Na2MgSn [P63/mmc], (0001) surface, ending in Na over MgSn, from the bulk band edges by r2SCAN => electron affinity 2.1 eV
MgSe2O5 [Pbcn], (010) surface, ending in 2 O over 2 Se and MgO3 by r2SCAN => E_surf 0.6 J m-2
Ni0.5Zn1.5P2O7 [C2/m], statistically disordered mixed crystal by r²SCAN+U => avg. NN spacing (Ni–O) 2.02 Å, avg. NN spacing (Zn–O) 2.03 Å
aragonite-type PbCO3, point defect Li_{i}, in the growth limit that most favours this defect by r²SCAN with HSE06 band edges (remark: further charges may be stable) => midgap formation energy 0.29 eV